Simulation summary

formula; symmetry; case; functional; remark; energy of formation [eV]
trigonal AlNb₃C₂N₂; P3m1, #156; neutral C vacancy (V_C) (site 1 of 2), 32-atom supercell, elemental reference states; SCAN; doubtful: it includes the strain energy of another functional's geometry; 0.35
rhombohedral InSc₆N₇; R3̄, #148; neutral N vacancy (V_N) (next to 1 In and 5 Sc), 28-atom supercell, elemental reference states; GGA-PBEsol; -; 2.83
tetragonal Mo₆WTa; P4/mmm, #123; neutral Ta on the Mo site (Ta_Mo) (site 3 of 3), 32-atom supercell, elemental reference states; GGA-PBEsol; -; -0.23
hexagonal NbVO₄; P6̄m2, #187; neutral O vacancy (Vac_O) (4-fold site), 24-atom supercell, elemental reference states; rVV10; -; 2.18
orthorhombic Ga₅Ir₆Hf; Immm, #71; neutral interstitial H atom (Hᵢ), 24-atom supercell, elemental reference states; r²SCAN; -; 0.86
tetragonal CuNi₁₄Cr; P4/mmm, #123; neutral interstitial N atom (Nᵢ), 32-atom supercell, elemental reference states; PET-OMat-S (machine-learned potential); -; 0.37
Pt7Ni5; P2/m; neutral Pt vacancy (next to 5 Ni and 7 Pt), 24-atom cell, Pt-rich; HSE; doubtful: it includes the strain energy of another functional's geometry; 1.07
tetragonal Cu₃SiTe₄; I4̄2m, #121; neutral Cu vacancy (V_Cu) (site 2 of 2), 32-atom supercell, elemental reference states; r2SCAN+SOC; doubtful: it includes the strain energy of another functional's geometry; 0.60
trigonal PbLa₂I₂; P3̄m1, #164; neutral Pb on the La site (Pb_La), 35-atom supercell, elemental reference states; HSE06+D3(BJ); doubtful: it includes the strain energy of another functional's geometry; 2.80
rhombohedral Al₃Ag₂; R3̄m, #166; neutral Al vacancy (V_Al) (next to 3 Ag and 9 Al), Al-rich limit, 35-atom supercell; MACE-MPA-0 (machine-learned potential); -; 0.60
In3Ga5TeSe7; P3m1; neutral In vacancy (site 3 of 3), 48-atom cell, from the pure elements; PBEsol+D3(BJ); doubtful: it includes the strain energy of another functional's geometry; 2.21
trigonal Hf₂ScBa₃O₉; P3̄m1, #164; neutral Hf vacancy (V_Hf), 30-atom supercell, elemental reference states; MACE-MPA-0 (machine-learned potential); -; 16.33
Mg3PtPd2Zn3; P-62m; neutral Mg vacancy, 27-atom cell, from the pure elements; r²SCAN; doubtful; 1.29
tetragonal BiZrHf; I4mm, #107; neutral Bi vacancy (V_Bi), 27-atom supercell, elemental reference states; HSE; doubtful: it includes the strain energy of another functional's geometry; 3.36
hexagonal GaNbTiC; P6̄m2, #187; neutral Ga vacancy (V_Ga) (next to 6 Ga and 6 Ti), 32-atom supercell, elemental reference states; SG4; doubtful: it includes the strain energy of another functional's geometry; 3.11
orthorhombic SnSi₅C₆; Pmm2, #25; neutral interstitial O atom (Oᵢ), 48-atom supercell, elemental reference states; GGA-PBEsol; -; -0.10
tetragonal Zn₅Hg₂Te₇; I4̄m2, #119; neutral Te on the Zn site (Te_Zn) (site 2 of 3), 28-atom supercell, elemental reference states; PET-MAD-S 1.6 (machine-learned potential); -; 2.95
triclinic Al₉CoMo₂; P1, #1; neutral Al vacancy (V_Al) (site 1 of 5), 36-atom supercell, elemental reference states; LDA; doubtful: it includes the strain energy of another functional's geometry; 1.47
orthorhombic CaBa₅; Amm2, #38; neutral Ba on the Ca site (Ba_Ca), Ca-rich limit, 36-atom supercell; GGA-PBEsol; -; -0.04
tetragonal Ni₄SrSbAs₂; P4/mmm, #123; neutral interstitial H atom (Hᵢ), 32-atom supercell, elemental reference states; MACE-MPA-0 (machine-learned potential); -; 0.27
monoclinic Ga₅InAs₅Sb; Pm, #6; neutral As self-interstitial (Asᵢ), 24-atom supercell, elemental reference states; HSE; doubtful: it includes the strain energy of another functional's geometry; 3.32
hexagonal PdPtLa₂P₂; P6̄m2, #187; neutral La vacancy (V_La), 24-atom supercell, elemental reference states; HSE; doubtful: it includes the strain energy of another functional's geometry; 5.16
YSc3Al2N6; P2/m; neutral Al vacancy, 24-atom cell, from the pure elements; BLYP; doubtful: it includes the strain energy of another functional's geometry; 6.33
trigonal Al₃Ni₂Ru; P3̄m1, #164; neutral Al on the Ru site (Al_Ru), 36-atom supercell, elemental reference states; r²SCAN; doubtful; 1.43